[GGA-PBE] HfO4Zr (P-4m2), yttrium incorporated on the zirconium sublattice (Y_Zr), 1 out of 4 (remark: doubtful: it includes the strain energy of another functional's geometry): energy of substitution = 2.14 eV
[r²SCAN] 3R-MoS2 (R3m), isolated sheet, 3-layer stack (remark: doubtful): EA = 4.23 eV; vs experiment: MoS2 (P63/mmc): electron affinity 4 eV